Simulation summary

formula  space group  system  functional  remark  result
ordered In0.75Al0.25P0.5As0.5  Amm2, orthorhombic  germanium dopant on an arsenic site, 1 out of 8  PET-OMat-S (machine-learned potential)  -  substitution energy 1.21 eV
elpasolite K2NaCuF6  -  -  DFT-r2SCAN  not the ground state  net magnetic moment μ 0.20 Bohr magnetons per atom
BaZn2AlSn  I4mm, tetragonal  (100)-oriented surface, 9.2-Å-thick slab  DFT-HSE06  -  near-Fermi-level density of states (DOS, window half-width ≈ 0.2 eV) 0.387 states/eV per atom
LaCoN3  C2/m, monoclinic  -  DFT-r2SCAN  -  lattice parameter a 10.71 Å; lattice parameter b 4.045 Å; c 7.447 Å; β (conventional cell) 103.1 degrees
ordered WTe0.75Se2.25  P1, triclinic  -  rVV10  -  near-Fermi-level density of states (DOS, window half-width ≈ 0.4 eV) 0.448 states/eV per atom; mixing energy relative to WTe3 and WSe3 in the Cmcm structure 3.036 meV per atom
Y2Cu2O5  Pnma  Au substituting for Cu (4-fold site), 1 in 8  HISS  -  calculated widest band gap in the vicinity of the Fermi level 2.544 eV; calculated HOMO-LUMO gap 0.063 eV
SrPt2O6  P-31m, trigonal  -  SG4  -  near-Fermi-level density of states (DOS, window half-width ≈ 0.4 eV) 0.803 states/eV per atom
RhNiCu4  P4/mmm, tetragonal  (110)-oriented surface, 5.4-Å-thick slab  MACE-MPA-0 (machine-learned potential)  -  E_surf 1.60 J/m2